Computed values

PBEsol ΔSCF on r2SCAN+rVV10 geometries run on bare a-InGaZnO4, Ga atom (in C4H10Ga; bonded to 2 C, and to 2 O of the surface) of reacted GaEt3 (split into C4H10Ga (on O) and C2H5 (on Ga)), θ = 0.86 nm⁻² (remark: not checked against measurements; one small patch, and a learned potential made the glass; other products may be lower) finished: core-level Ga 2p3/2 binding-energy shift (relative to Ga bonded to 3 C in gaseous GaEt3) = -0.63 eV